{"formula": "orthorhombic RuSiZr", "sg": "Pnma, orthorhombic", "case": "-2.4% uniaxial strain along [001]", "xc": "r²SCAN", "electronic DOS in a window of about ±0.4 eV centered on the Fermi energy [states/eV per atom]": 0.418, "energy relative to the unstrained structure [meV per atom]": 3.572, "uniaxial stress σ (positive in tension) [GPa]": -2.976}
{"formula": "MnAl2Ga", "sg": "P63/mmc", "case": "spins 90° spiral", "xc": "WC", "electronic DOS in a window of about ±0.4 eV centered on the Fermi energy [states/eV per atom]": 0.728, "largest atomic spin magnetic moment [Bohr magnetons]": 1.278}
{"formula": "L12 Ni3Pt", "case": "spins alternating (111) planes", "xc": "BLYP+SOC", "electronic DOS in a window of about ±0.4 eV centered on the Fermi energy [states/eV per atom]": 1.949, "largest atomic spin magnetic moment [Bohr magnetons]": 0.002}
{"formula": "tetragonal GePd7Si6", "sg": "P4/mmm, tetragonal", "xc": "vdW-DF2", "electronic DOS in a window of about ±0.4 eV centered on the Fermi energy [states/eV per atom]": 0.379}
{"formula": "triclinic Al2Ca2MgTl4", "sg": "P1, triclinic", "xc": "r²SCAN", "electronic DOS in a window of about ±0.4 eV centered on the Fermi energy [states/eV per atom]": 0.365}
{"formula": "Ti4MoGeSi2", "sg": "Cmcm", "xc": "r²SCAN", "electronic DOS in a window of about ±0.4 eV centered on the Fermi energy [states/eV per atom]": 0.649, "energy per atom referenced to the Imm2 atomic arrangement [meV per atom]": -54.48}
{"formula": "cubic CmPd3", "sg": "Pm-3m, cubic", "case": "+3% uniaxial strain along [110]", "xc": "rMS-RPBEl", "electronic DOS in a window of about ±0.4 eV centered on the Fermi energy [states/eV per atom]": 0.654, "largest atomic spin magnetic moment [Bohr magnetons]": 6.946}
{"formula": "triclinic C8H24Cl2AgN4O8", "sg": "P-1, triclinic", "xc": "TM", "electronic DOS in a window of about ±0.4 eV centered on the Fermi energy [states/eV per atom]": 0.060}
{"formula": "trigonal Ga2Mn2S5", "sg": "P-3m1, trigonal", "case": "spins ferromagnetic", "xc": "rev-vdW-DF2", "electronic DOS in a window of about ±0.4 eV centered on the Fermi energy [states/eV per atom]": 0.306, "spin polarisation in the vicinity of the Fermi level [%]": 3.82, "largest atomic spin magnetic moment [Bohr magnetons]": 4.039}
{"formula": "orthorhombic Ge5In7", "sg": "Pmm2, orthorhombic", "xc": "vdW-DF3-opt1", "electronic DOS in a window of about ±0.4 eV centered on the Fermi energy [states/eV per atom]": 0.430}
{"formula": "tetragonal In3Pd12Sn", "sg": "P4/mmm, tetragonal", "xc": "r2SCAN+rVV10", "electronic DOS in a window of about ±0.4 eV centered on the Fermi energy [states/eV per atom]": 0.670}
{"formula": "C42H24N16Se2", "sg": "P-1", "xc": "r2SCAN+rVV10", "electronic DOS in a window of about ±0.4 eV centered on the Fermi energy [states/eV per atom]": 0.066}